With GGA-PBEsol, we obtain for interstitial O at the asymmetric 52.2° grain boundary (3 -4 0)/(2 -11 10) (Σ75) in fcc Rh (site ranked 20 of 164 from the most stable by a learned potential, 0.92 solute atoms per nm²) (remark: not checked against measurements; the solute changed the boundary's structure) a segregation energy from its most stable site in bulk Rh (negative if bound) of -1.51 eV.